Computed values

MS-B86bl run on NbRu2V(110) surface in P4/mmm, #123, 6.2 Å thick film (remark: doubtful: it includes the strain energy of another functional's geometry) finished: surface formation energy = 2.80 J/m^2